Simulation summary

LC-ωPBE-D3(BJ)/SMD//B3LYP-D4 predicts that the aqueous oxidation of the Si-H bond of Si(SiH3)(CH3)(OH)-H (a cluster model of silicon with carbon) by HO2⁻ (3 further explicit waters, etchant at 1 mol/L, multistep oxidation) (remark: this method missed its lab check; no saddle was found, so a constrained structure stands in for it) has a first transition-state free energy referenced to the reactants at infinite separation (silicon–oxygen bond formation, 25 °C) of 30.4 kJ/mol.
ωB97X-D3(BJ) predicts that gaseous InMe(acac) (name: (acetylacetonato)(methyl)indium) has a Hirshfeld charge of the indium atom of 0.40 e, a Hirshfeld charge of the methyl ligand of -0.15 e, a Hirshfeld partial charge on the acetylacetonate (acac) group of -0.26 e, a Hirshfeld spin density on In of 0.71, an integrated Hirshfeld spin density on the methyl group of 0.21 and a Hirshfeld spin population on the acetylacetonato ligand of 0.08.
harmonic transition-state theory on RPBE//rev-vdW-DF2 predicts that B–N bond cleavage in adsorbed BN, leaving B* and N*, on Al3Sc(111) with mixed Al/Sc termination (remark: the surface itself rearranges) has a log10 of the forward rate coefficient in s⁻¹ at 200 °C of 0.8, a log10 of the forward rate coefficient in s⁻¹ at 300 °C of 2.9 and a log10 of the forward rate coefficient in s⁻¹ at 400 °C of 4.4.
optB88-vdW//rev-vdW-DF2 gives adsorbed CH3C(CH3)NCH on Si-terminated CoSi2(111) (remark: the same calculation in rev-vdW-DF2 missed its lab check) a formation energy relative to CH4(g), NH3(g) and H2(g) of 3.49 eV.
binary-encounter-Bethe (BEB) theory on Hartree-Fock orbitals with an ωB97M-V threshold gives gaseous OsF4 (name: osmium tetrafluoride) (remark: not checked against measurements; Hartree-Fock's electronic state may differ from DFT's; a ground state's spin is unsure) a σ_ion (total, electron impact, 12 eV) of 0.00531 Å², a σ_ion (total, electron impact, 15 eV) of 0.0759 Å², a σ_ion (total, electron impact, 20 eV) of 0.637 Å², a σ_ion (total, electron impact, 30 eV) of 2.94 Å², a σ_ion (total, electron impact, 50 eV) of 5.60 Å² and a σ_ion (total, electron impact, 70 eV) of 6.80 Å².
PBEsol ΔSCF on r²SCAN+rVV10 geometries gives a surface Zn atom (bonded to 3 O, and to Cl of the adsorbate; 1.7 Å below the adsorbate-free surface's top heavy atom) beside intact adsorbed InCl3 on bare a-InGaZnO4 (0.86 nm⁻² coverage) (remark: its lab check passed, but had no case like this; one small patch, and a learned potential made the glass) a Zn 2p3/2 binding energy shift relative to the substrate peak of 0.48 eV.
rev-vdW-DF2 predicts that CH3NH* → CH2NH* + H* on Ru(0001) (remark: not checked against measurements) has a reaction energy at infinite separation of the adsorbed species of -0.25 eV.
RPBE ΔSCF on r²SCAN+rVV10 geometries predicts that an N atom (bonded to H and 2 C, and to Ir of the surface) of intact adsorbed pyrrole on Ir(111)-(2×2)-O (θ = 1/4, fcc sites) (0.98 nm⁻² coverage) (remark: its lab check passed, but had no case like this; a bond of the surface opens) has a N 1s binding energy (referenced to the Fermi level, calibrated to one measured line) of 399.54 eV.